DFT results

Within GGA-PBEsol, a neutral missing Hg atom (next to 1 S and 3 Se) in Hg2 S3 Se1 Zn2 (space group No. 156) (32-atom cell) is found to have an average outward relaxation of the first-neighbor shell around the defect of -0.335 angstrom and a maximum change in position of a host atom of 0.404 angstrom.

A neutral missing O atom in ordered Mg0.25Zn0.75O (space group No. 121) (under +2.4% of biaxial strain in the (001) plane, 32-atom cell) was studied in GGA-PBEsol, where its average outward relaxation of the first-neighbor shell around the defect equals -0.144 angstrom and its maximum change in position of a host atom equals 0.286 angstrom.